FeB-type TiB
functional: GGA-PBE
density of states N(E) averaged over approximately E$_{F}$ ± 0.2 eV: 0.491 states/eV per atom

TaN (space group P$\bar{3}$m1), point defect V$_{Ta}^{0}$, simulation box of 36 atoms
functional: WC
density of states N(E) averaged over approximately E$_{F}$ ± 0.4 eV: 0.307 states/eV per atom